Task: estimate the r²SCAN+rVV10 result for the band of the antisymmetric N-H stretch of hydrogen-bonded NH2 bonded to two Si (one mode per cell) at the reacting site after the step N-MoF5* + NH3 → N-MoF4(NH2)* + HF (earlier: MoF6 binds at N-H and loses F as HF; one surface proton had also moved) on β-Si3N4(0001) with 6.0 NH2 and 6.0 NH per nm² (1.5 nm² cell) (remark: such values missed their lab check in r2SCAN+rVV10; the product may have lower forms; rough for a hydrogen-bonded group).
Answer: anharmonic wavenumber (Morse estimate) 2914 cm-1

Q: What does r²SCAN+rVV10 give for the band of the O-H stretch of weakly hydrogen-bonded OH bonded to Si (2 modes per cell) at the reacting site after the step O-H* + Si(nPr)Cl3 → O-Si(nPr)Cl2* + HCl on OH-terminated α-cristobalite SiO2(101) with 4.9 single Si-OH groups per nm² (1.6 nm² cell) (remark: such values missed their lab check in r2SCAN+rVV10; the product may have lower forms; rough for a hydrogen-bonded group)?
A: The anharmonic wavenumber (Morse estimate) is 3544 cm-1.

Q: What does r²SCAN+rVV10 give for the band of the O-H stretch of weakly hydrogen-bonded OH bonded to Al (the lower in wavenumber of 2 such; 5 modes per cell) on AlN(0001) with 0.75 ML OH and 0.25 ML H2O on the top-layer Al atoms (1.0 nm² cell) (remark: the slab has an unscreened polarization field; noisy force constants; rough for a hydrogen-bonded group)?
A: The anharmonic wavenumber (Morse estimate) is 3517 cm-1.